Computed values

Al2CO (I-42d) / rSCAN (remark: doubtful: it includes the strain energy of another functional's geometry) / formation energy -1.44 eV/atom
tetragonal ordered Al2Sn0.5Si0.5S (No. 82) / PET-OMat-S (machine-learned potential) / formation energy -0.31 eV/atom
orthorhombic In2BP3 (No. 44) / rMS-RPBEl / formation energy -0.06 eV/atom
tetragonal TaNi2B2 (No. 139) / LDA (remark: doubtful: it includes the strain energy of another functional's geometry) / formation energy -0.63 eV/atom
Rb2AuAgTe2 (C2/m) / PET-OMAD-S (machine-learned potential) / formation energy -0.56 eV/atom
BaMg2AgGe (I4mm) / MS2 (remark: doubtful: it includes the strain energy of another functional's geometry) / formation energy -0.37 eV/atom
hexagonal ZrCuSn (No. 187) / r2SCAN / formation energy -0.39 eV/atom
tetragonal ordered Hf0.5Ti0.5GeTe (No. 99) / rMS-RPBEl / formation energy -0.66 eV/atom